First-principles data

HSE06 ΔSCF on r²SCAN geometries gives a vanadium dopant on a Mg site in magnesium oxide (MgO) [Fm3̄m] (charge +3, atom: Mg with 6 O at 2.04 to 2.16 Å, 3.0 Å from the defect) (remark: such values missed their lab check, which had only other elements; the frozen core may make Mg's shifts 10 to 20% too large) a ΔEB(Mg 2p) relative to the perfect crystal of 1.23 eV.